lone Ti atom adsorbed on W(110) with both in-plane lattice constants expanded by 3% by transition-state theory on PBEsol with r2SCAN+rVV10's prefactor (remark: not checked against measurements) => rate constant k_hop(25 °C) per path, easiest direction 11000 s⁻¹, rate constant k_hop(100 °C) per path, easiest direction 540000 s⁻¹, rate constant k_hop(250 °C) per path, easiest direction 4.6e+07 s⁻¹, rate constant k_hop(400 °C) per path, easiest direction 5.4e+08 s⁻¹
isolated Co adatom on Cu(100) covered with 0.25 ML of N by transition-state theory on RPBE (remark: not checked against measurements; the adatom is metastable, as it's lower once it enters or rearranges the surface; the added element's arrangement is assumed; the prefactor is assumed, and may be tenfold off) => rate constant k_hop(25 °C) per path, easiest direction 850000 s⁻¹, rate constant k_hop(100 °C) per path, easiest direction 2.6e+07 s⁻¹, rate constant k_hop(250 °C) per path, easiest direction 1.3e+09 s⁻¹, rate constant k_hop(400 °C) per path, easiest direction 1.3e+10 s⁻¹
single Co adatom on Mo(110) with 0.25 ML Pb substituted into the top layer by transition-state theory on r2SCAN+rVV10 (remark: not checked against measurements; the adatom is metastable, as it's lower once it enters or rearranges the surface; the added element's arrangement is assumed) => rate constant k_hop(25 °C) per path, easiest direction 0.00018 s⁻¹, rate constant k_hop(100 °C) per path, easiest direction 0.34 s⁻¹, rate constant k_hop(250 °C) per path, easiest direction 1900 s⁻¹, rate constant k_hop(400 °C) per path, easiest direction 220000 s⁻¹
lone Ir ad-atom on Pd(100) by transition-state theory on RPBE with PBEsol's prefactor (remark: the same calculation in r2SCAN+rVV10 missed its lab check on barriers; the slab's magnetism may be an artefact) => rate constant k_hop(25 °C) per path, easiest direction 3.1e-08 s⁻¹, rate constant k_hop(100 °C) per path, easiest direction 0.00031 s⁻¹, rate constant k_hop(250 °C) per path, easiest direction 11 s⁻¹, rate constant k_hop(400 °C) per path, easiest direction 3900 s⁻¹
B/TiC(100) (single adatom, bare surface) by transition-state theory on r2SCAN+rVV10 (remark: this method missed its lab check on barriers) => rate constant k_hop(25 °C) per path, easiest direction 1.8e-11 s⁻¹, rate constant k_hop(100 °C) per path, easiest direction 1.3e-06 s⁻¹, rate constant k_hop(250 °C) per path, easiest direction 0.46 s⁻¹, rate constant k_hop(400 °C) per path, easiest direction 570 s⁻¹
Ge adatom on bare TiN(111), Ti-terminated by transition-state theory on r2SCAN+rVV10 with rev-vdW-DF2's prefactor (remark: this method missed its lab check on barriers; the program warned about an electronic state; the slab's magnetism may be an artefact) => rate constant k_hop(25 °C) per path, easiest direction 2.6e+08 s⁻¹, rate constant k_hop(100 °C) per path, easiest direction 1.7e+09 s⁻¹, rate constant k_hop(250 °C) per path, easiest direction 1.4e+10 s⁻¹, rate constant k_hop(400 °C) per path, easiest direction 4.4e+10 s⁻¹
P/TaC(100) (single adatom, bare surface) by transition-state theory on r2SCAN+rVV10 (remark: this method missed its lab check on barriers) => rate constant k_hop(25 °C) per path, easiest direction 5e-05 s⁻¹, rate constant k_hop(100 °C) per path, easiest direction 0.094 s⁻¹, rate constant k_hop(250 °C) per path, easiest direction 500 s⁻¹, rate constant k_hop(400 °C) per path, easiest direction 59000 s⁻¹
one W atom adsorbed on two Pt monolayers grown pseudomorphically on Ir(111) by transition-state theory on PBEsol with r2SCAN+rVV10's prefactor (remark: not checked against measurements; the added element's arrangement is assumed) => rate constant k_hop(25 °C) per path, easiest direction 1.8e+09 s⁻¹, rate constant k_hop(100 °C) per path, easiest direction 8.7e+09 s⁻¹, rate constant k_hop(250 °C) per path, easiest direction 5.1e+10 s⁻¹, rate constant k_hop(400 °C) per path, easiest direction 1.4e+11 s⁻¹